zinc silicon nitride in P3m1, #156, -1% biaxial strain in the (10-10) plane by PBE+D3(BJ) -> hole mass (harmonic mean over directions) 0.705 m_e, energy relative to the unstrained cell 2.426 meV/atom, mean in-plane stress, positive in tension -3.851 GPa
alpha-Ta2C in P-3m1 by PBE -> density of states within about 0.2 eV of the Fermi level 0.236 states/eV per atom, mean Fermi velocity 4.462 10⁵ m/s
RuCoSi₂ in P4/mmm, #123 by PET-OMat-S (machine-learned potential) -> elastic constant C44 87.88 GPa, Poisson's ratio (Hill average) 0.319, longitudinal speed of sound in a polycrystal 6.729 km/s, transverse speed of sound in a polycrystal 3.471 km/s, elastic Debye temperature 508.8 K
A15 V3Sb in Pm-3n by PBEsol -> longitudinal speed of sound in a polycrystal 6.261 km/s, transverse speed of sound in a polycrystal 3.348 km/s, elastic Debye temperature 456.8 K
Ni3Sn-type Mg₃Cd by LDA (remark: doubtful: the k-mesh, or the interpolation on it, may be too coarse) -> density of states within about 0.4 eV of the Fermi level 0.327 states/eV per atom
Ir₃Pd in Pm3̄m, #221 by PBE -> density of states within about 0.4 eV of the Fermi level 1.484 states/eV per atom, highest zone-centre vibration of the computed cell 208.9 cm⁻¹, energy of mixing from Pd and Ir in the Fm-3m structure 182.0 meV/atom
La₆AlInN₂ in Fm3̄m, #225 by PBEsol -> density of states within about 0.4 eV of the Fermi level 0.580 states/eV per atom, shear modulus (Hill average) 45.43 GPa, Young's modulus (Hill average) 112.5 GPa, highest zone-centre vibration of the computed cell 350.2 cm⁻¹, energy of mixing from La3InN and La3AlN in the Pm-3m structure 0.584 meV/atom, Poisson's ratio (Hill average) 0.239
niobium carbide in P6₃/mmc, #194 by r²SCAN -> elastic constant C33 596.9 GPa, elastic constant C44 75.33 GPa, Drude plasma energy (mean over directions) 5.425 eV, Drude plasma energy (in the basal plane) 4.104 eV, Drude plasma energy (along c) 7.390 eV, resistivity times mean free path, ρλ (mean over directions) 9.994 10⁻¹⁶ Ω m²
vacancy-ordered double perovskite rubidium hexachlorostannate by rSCAN (remark: doubtful: it includes the strain energy of another functional's geometry) -> formation energy -1.7 eV/atom [experiment: formation enthalpy -1529 kJ/mol (single crystal, 298 K)]
hcp osmium, at 1.5 GPa by PBEsol -> change in volume -0.344 %
ceria (CeO₂) in Fm3̄m, #225, -1% uniaxial strain along [111] by LAK (remark: doubtful) -> hole mass (harmonic mean over directions) 1.490 m_e
β-tin silicon by PET-OMAD-S (machine-learned potential) -> shear modulus (Hill average) 46.27 GPa, Young's modulus (Hill average) 122.0 GPa, energy relative to the diamond structure 184.1 meV/atom, Poisson's ratio (Hill average) 0.318, longitudinal speed of sound in a polycrystal 7.476 km/s, transverse speed of sound in a polycrystal 3.863 km/s [experiment: Si (Fd-3m): shear modulus 66.2 GPa, Young's modulus 179 GPa, Poisson's ratio 0.22 (298 K), longitudinal speed of sound 8.43 km/s (approximate, anisotropic), transverse speed of sound 5.4 km/s]